DFT results

Calculations on hexagonal Ca2AsP (P-6m2) with hybrid DFT (HSE06) yield a computed band gap of 0.8 eV.
With DFT (r2SCAN), we obtain for monoclinic W2Sc4Si3C3 (C2/c) a computed band gap of 0.0 eV.